When CoLa3O7 [Cmcm, orthorhombic] is calculated with r2SCANh, the energy of formation is -2.8 eV per atom.
When FeYSi [P4/nmm, tetragonal] is calculated with vdW-DF-cx, the surface energy of the lowest termination of the easiest face is 0.92 J/m² and the work function of the lowest termination of the easiest face is 2.87 eV.
We ran r²SCAN on In2Au3Sr2 [Cmcm, orthorhombic] and found that its volume is 26 Å³ per atom.
We ran the study of doping limits (r2SCAN+rVV10, against HSE06's band edges) on InHg2AgSe4 [I-42m, tetragonal] and found that its p-type doping limit above the valence-band top is 0.42 eV and its n-type doping limit below the conduction-band bottom is -0.56 eV.
When Mo2BC [Cmcm] is calculated with GGA-PBEsol, the bulk modulus is 339 GPa.
We ran r2SCAN+DMFT at 600 K with a fixed double counting, paramagnetic on Pt2Co [I41/amd, tetragonal] (double counting: fixed, kelvin: 600) and found that its paramagnet's gap by DMFT is 0.0 eV.
When a GaHfGe(021) slab [Cmcm, orthorhombic] is calculated with r²SCAN, the surface energy is 1.4 J/m².
We ran r²SCAN on Zr5Y [P-62m, hexagonal] and found that its shear modulus is 42 GPa and its Young's modulus is 108 GPa.